| formula | case | functional | remark | result |
|---|---|---|---|---|
| amorphous HfO2 with 6.7 OH per nm² | reaction [C6H6N]* + Hf(OiPr)4 → OiPr* + [C6H6N]Hf(OiPr)3 (Hf(OiPr)4 = tetraisopropoxohafnium) at a full inhibitor layer of aniline (bound by aniline + OH* → C6H6N* + H2O; 4.2 per nm²), 1.19 nm² cell, gas at 10 Pa | transition-state theory on r2SCAN+rVV10 | not checked against measurements; crowded by its periodic images; from a constrained structure, not a true saddle; one patch of a glass that a learned potential made; with estimated vibrations | Arrhenius activation energy referenced to the adsorbed state at 250 °C 1.56 eV; log10 of the frequency factor for reaction of the adsorbed molecule in s⁻¹ at 250 °C 10.9; log10 of the first-order rate constant for reaction of the adsorbed species, in s⁻¹, at 250 °C -4.2 |
| germanium (100) surface, 2×1 dimer reconstruction, with one hydrogen atom on each dimer atom | reaction Ge-H* + Hf(NMe2)4 → Ge-Hf(NMe2)3* + HNMe2 (Hf(NMe2)4 = tetrakis(dimethylamido)hafnium), 1.28 nm² periodic slab model | rev-vdW-DF2//r2SCAN+rVV10 | r2SCAN+rVV10 missed its lab check on barriers | E$_{a}$ from the adsorbed state 0.21 eV; apparent activation energy relative to the separated reactants -0.39 eV |
| amorphous MoO$_{3}$ with 4.1 OH/nm² (model of the native oxide on Mo) | tricarbonyl(trimethylenemethane)ruthenium adsorbed on a full inhibitor layer of pyridine (bound by pyridine → C5H4N* + H*; 2.0 per nm²), less one molecule per cell,, 1.46 nm² periodic slab model | transition-state theory on HSE06-D3(BJ)//r2SCAN+rVV10 | not checked against measurements; one patch of a glass that a learned potential made; with estimated vibrations | Arrhenius parameter E$_{a}$ of molecular desorption at 250 °C 0.68 eV; 150 °C rate constant for desorption as the intact molecule, as log10(k/s⁻¹) 9.5; 250 °C rate constant for desorption as the intact molecule, as log10(k/s⁻¹) 11.1; 350 °C rate constant for desorption as the intact molecule, as log10(k/s⁻¹) 12.1 |
| bare TiC(100) surface | reaction Mo(CO)6 → Mo(CO)5* + CO*, 1.21 nm² slab cell, gas phase at 10 Pa | transition-state theory on r2SCAN+rVV10 | this method missed its lab check on sticking probabilities; the product can fall back, so it assumes a further step that takes 1 s; the saddle may be that of another motion | lg(r$_{net}$ / s⁻¹) per site, competing pathways excluded, T = 150 °C 2.0; lg(r$_{net}$ / s⁻¹) per site, competing pathways excluded, T = 250 °C -0.5; lg(r$_{net}$ / s⁻¹) per site, competing pathways excluded, T = 350 °C -3.2; lg(r$_{net}$ / s⁻¹) per site, competing pathways excluded, T = 450 °C -5.0 |
| bare TiSi$_{2}$(001) in the C54 phase | reaction Hf(NMe2)4 → Hf(NMe2)3* + NMe2* (Hf(NMe2)4 = tetrakis(dimethylamido)hafnium) at a full inhibitor layer of ethanol (bound by EtOH → C2H5O* + H*; 5.1 per nm²), 1.57 nm² slab cell, gas phase at 10 Pa | transition-state theory on rev-vdW-DF2//r2SCAN+rVV10 | not checked against measurements; from a constrained structure, not a true saddle; the inhibitors move aside, over an unknown barrier; the slab has a lower form; with estimated vibrations | log10 of the first-order rate constant for reaction of the adsorbed species, in s⁻¹, at 250 °C -18.0 |
| bare W-terminated (0001) surface of WC | tetrakis(ethylmethylamido)hafnium adsorbed, 0.88 nm² slab cell, gas phase at 10 Pa | transition-state theory on rev-vdW-DF2//r2SCAN+rVV10 | not checked against measurements; a lower, reacted state exists; crowded by its periodic images | log₁₀ of the equilibrium fractional surface coverage of the undissociated molecule at 250 °C, reactions excluded 0.0 |
| Cu(111) (clean surface) | reaction [C4H7O2]* + HfCl4 → Cl* + [C4H7O2]HfCl3* at a full inhibitor layer of butanoic acid (bound by nPrCOOH → C4H7O2* + ½ H2; 6.1 per nm²), less one molecule per cell,, 1.48 nm² periodic slab model | r2SCAN+rVV10 | not checked against measurements | reaction energy from the separated reactants to the adsorbed products -1.71 eV |
| Ru(10-10) (clean surface) | tetrakis(dimethylamido)hafnium adsorbed on a full inhibitor layer of (dimethylamino)trimethylsilane (bound by SiMe3(NMe2) → SiC5H14N* + ½ H2; 2.2 per nm²), less one molecule per cell,, 0.92 nm² periodic slab model | transition-state theory on optB88-vdW//r2SCAN+rVV10 | not checked against measurements; crowded by its periodic images; its electronic state is in doubt; r2SCAN+rVV10's magnetism here may be an artefact; with estimated vibrations | Arrhenius parameter E$_{a}$ of molecular desorption at 250 °C 1.33 eV; 150 °C rate constant for desorption as the intact molecule, as log10(k/s⁻¹) 3.2; 250 °C rate constant for desorption as the intact molecule, as log10(k/s⁻¹) 6.2; 350 °C rate constant for desorption as the intact molecule, as log10(k/s⁻¹) 8.3 |
| TiN(111) ending in a complete oxygen layer at the would-be nitrogen sites, with every third O atom bonded to H | reaction C5H13O2Si* + H2 → C5H14O2Si + H* at a full inhibitor layer of trimethoxy(propyl)silane (bound by Si(nPr)(OMe)3 + H* → SiC5H13O2* + CH4O; 1.8 per nm²), 1.62 nm² slab cell, gas phase at 10 Pa | transition-state theory on optB88-vdW//r2SCAN+rVV10 | r2SCAN+rVV10 missed its lab check on layers' densities and losses; a lower path may exist; with estimated vibrations | log10 of the first-order rate constant for reaction of the adsorbed species, in s⁻¹, at 250 °C -17.5 |
| amorphous SiO2 with 4.1 OH per nm² | HfCl4 adsorbed on a full inhibitor layer of bis(dimethylamino)dimethylsilane (bound by SiMe2(NMe2)2 + H* → SiC4H12N* + C2H7N; 2.1 per nm²), 1.45 nm² cell, gas at 10 Pa | transition-state theory on ωB97M-V//r2SCAN+rVV10 | not checked against measurements; one patch of a glass that a learned potential made; the slab has a lower form; with estimated vibrations | log₁₀ of the equilibrium fractional surface coverage of the undissociated molecule at 250 °C, reactions excluded -0.7 |
| amorphous Al$_{2}$O$_{3}$ with no terminating surface groups | reaction HfCl4 → HfCl3* + Cl* at a full inhibitor layer of aniline (bound by aniline → C6H6N* + H*; 2.7 per nm²), 1.11 nm² slab cell, gas phase at 10 Pa | transition-state theory on ωB97M-V//r2SCAN+rVV10 | not checked against measurements; one patch of a glass that a learned potential made; with estimated vibrations | log10 of the first-order rate constant for reaction of the adsorbed species, in s⁻¹, at 250 °C -3.0 |
| 0.50 ML O/Mo(110) in the (2×1) phase (3-fold hollow sites) | reaction MoCl5 → MoCl4* + Cl* at a full inhibitor layer of butanethiol (bound by BuSH → C4H9S* + ½ H2; 5.0 per nm²), less one molecule per cell,, 1.82 nm² slab cell, gas phase at 10 Pa | transition-state theory on optB88-vdW//r2SCAN+rVV10 | not checked against measurements; an unconfirmed saddle; each molecule is taken to wait as the bound ion; the adsorbed precursor is ionized, so this holds only at about one per cell; the reference layer relaxed to a lower form; with estimated vibrations | Arrhenius activation energy referenced to the adsorbed state at 400 °C 0.26 eV; log10 of the first-order rate constant for reaction of the adsorbed species, in s⁻¹, at 400 °C 10.4; log10(forward TOF / s⁻¹) at 400 °C, without the back reaction 4.1 |
| W(110) (clean surface) | reaction AlMe2(OiPr) → AlC4H10O* + CH3* (AlMe2(OiPr) = isopropoxodimethylaluminium) at a full inhibitor layer of aniline (bound by aniline → C6H6N* + ½ H2; 2.7 per nm²), 1.48 nm² periodic slab model | r2SCAN+rVV10 | an unconfirmed saddle; the inhibitors move aside, over an unknown barrier | partial charge of the reacting W atom at the transition state from Bader analysis 0.22 e; partial charge of the reacting Al atom at the transition state from Bader analysis 2.19 e; partial charge of the reacting C atom at the transition state from Bader analysis -0.65 e |
| disordered RuO2 layer on Ru(0001), with 3.8 OH per nm² (a model of ruthenium's native oxide) | reaction O-H* + Ru(chd)(CO)3 → O-Ru(CO)3(chd·H)* (Ru(chd)(CO)3 = tricarbonyl(1,3-cyclohexadiene)ruthenium), 1.57 nm² cell | rev-vdW-DF2//r2SCAN+rVV10 | not checked against measurements; its electronic state is in doubt; one patch of a glass that a learned potential made; other bonds change too | reaction energy from the separated reactants to the adsorbed products -0.56 eV |
| amorphous TiO$_{2}$ with 4.1 OH per nm² after the reaction O-H* + MoO$_{2}$(acac)2 → O-MoO$_{2}$(acac)* + Hacac | reaction MoO2(acac)* + H2 → MoHO2* + Hacac, 1.46 nm² periodic slab model | r2SCAN+rVV10 | one patch of a glass that a learned potential made; the precursor's own reaction is doubtful | d$_{TS}$(H–O) of the bond formed in the reaction 1.46 Å; d$_{TS}$(Mo–H) of the bond formed in the reaction 1.97 Å; H-H distance at the transition state, for a bond that the reaction breaks 0.85 Å; Mo-O interatomic distance at the TS geometry (shorter of two bonds broken in the reaction) 1.93 Å; molybdenum–oxygen distance in the transition state for the longer of the two such bonds broken in the reaction 3.56 Å; lower bound on ν$_{imag}$ of the transition state 373 cm⁻¹ |
| amorphous Ta2O5 with 4.7 OH per nm² | MoCl5 adsorbed on a full inhibitor layer of trimethoxy(propyl)silane (bound by Si(nPr)(OMe)3 + H* → SiC5H13O2* + CH4O; 1.6 per nm²), 1.27 nm² cell | r2SCAN+rVV10 | not checked against measurements; one patch of a glass that a learned potential made; the slab has a lower form | ΔE$_{ads}$ for the molecularly adsorbed state (negative = stable) -1.19 eV |
| bare TaN(100) (cubic, distorted) | reaction Hf(NMe2)4 → C8H23HfN4* + H* (by C-H scission, on the surface's metal atoms; Hf(NMe2)4 = tetrakis(dimethylamido)hafnium) at a full inhibitor layer of (dimethylamino)trimethylsilane (bound by SiMe3(NMe2) → SiC5H14N* + ½ H2; 1.9 per nm²), less one molecule per cell,, 1.54 nm² slab cell, gas phase at 10 Pa | transition-state theory on rev-vdW-DF2//r2SCAN+rVV10 | not checked against measurements; assumes that the H is carried off; its electronic state is in doubt; no path to this product was searched; the ideal slab's distortion is peculiar to this cell; with estimated vibrations | lg(r$_{net}$ / s⁻¹) per site, competing pathways excluded, T = 150 °C -10.2; lg(r$_{net}$ / s⁻¹) per site, competing pathways excluded, T = 250 °C -9.9; lg(r$_{net}$ / s⁻¹) per site, competing pathways excluded, T = 350 °C -9.7 |
| Co(0001) (clean surface) | reaction [C6H5N]H* + CoCp(CO)2 → [C6H5N]Co(CO)2* + CpH (CoCp(CO)2 = dicarbonyl(cyclopentadienyl)cobalt) at a full inhibitor layer of aniline (bound by aniline → C6H6N* + ½ H2; 2.0 per nm²), 1.47 nm² periodic slab model | r2SCAN+rVV10 | - | partial charge of the reacting N atom at the transition state from Bader analysis -1.22 e; partial charge of the reacting H atom at the transition state from Bader analysis 0.34 e; partial charge of the reacting Co atom at the transition state from Bader analysis 0.68 e; partial charge of the reacting C atom at the transition state from Bader analysis -0.17 e |
| amorphous WO3 with 4.1 OH per nm² (a model of tungsten's native oxide), carrying the product of O-H* + MoOCl4 → O-MoOCl3* + HCl | reaction MoOCl3* + H2 → MoHOCl2* + HCl, 1.46 nm² cell, gas at 10 Pa | transition-state theory on r2SCAN+rVV10 | not checked against measurements; one patch of a glass that a learned potential made; the precursor's own reaction is doubtful; the reference surface relaxed to a lower form | lg(r$_{net}$ / s⁻¹) per site, competing pathways excluded, T = 150 °C -12.3; lg(r$_{net}$ / s⁻¹) per site, competing pathways excluded, T = 250 °C -9.5; lg(r$_{net}$ / s⁻¹) per site, competing pathways excluded, T = 350 °C -7.6; lg(r$_{net}$ / s⁻¹) per site, competing pathways excluded, T = 450 °C -6.2 |
| wz-CoO(0001) with 5.7 bridging OH nm⁻², as a model of the native oxide on cobalt | reaction Ru(tmm)(CO)3 → C7H5O3Ru* + H* (by C-H scission, and then H2O leaves to the gas; Ru(tmm)(CO)3 = tricarbonyl(trimethylenemethane)ruthenium) at a full inhibitor layer of butylphosphonic acid (bound by BuPO3H2 → PC4H10O3* + H*; 2.8 per nm²), less one molecule per cell,, 1.40 nm² periodic slab model | HSE06-D3(BJ)//r2SCAN+rVV10 | not checked against measurements | reaction energy from the separated reactants to the adsorbed products 0.08 eV; net reaction energy with reactants and products at infinite separation 0.73 eV |
| Si(100)(2×1) saturated with one NH$_{2}$/H pair per dimer (all NH$_{2}$ on one side of the row) | reaction MoO2Cl2 → MoOCl2* + O*, 1.18 nm² periodic slab model | rev-vdW-DF2//r2SCAN+rVV10 | r2SCAN+rVV10 missed its lab check on barriers; an approximate top, which may be no true saddle; its electronic state is in doubt | E$_{a}$ from the adsorbed state 0.71 eV; apparent activation energy relative to the separated reactants -0.37 eV |